Calculated properties

We ran r2SCAN+rVV10 on Ni2SiTe4 [P3m1] and found that its V/N is 24.2 Å³/atom.

When MnLiF3 [R3c] is calculated with r2SCAN+U, the V/N is 11.0 Å³/atom.

When AgBa2C [P-1] is calculated with r2SCAN, the V/N is 35.6 Å³/atom.

We ran r2SCAN+rVV10 on AlLa2Se5 [P21/c] and found that its V/N is 24.8 Å³/atom.